DFT results

EAM (force field) predicts that Co1 Cu2 Ni2 in R3m (at 5 GPa) has a V/N of 11.0 Å^3/atom. DFT-r2SCAN gives Mg2CdPb in F-43m a density of states N(E) averaged over approximately EF ± 0.2 eV of 0.367 states/eV per atom.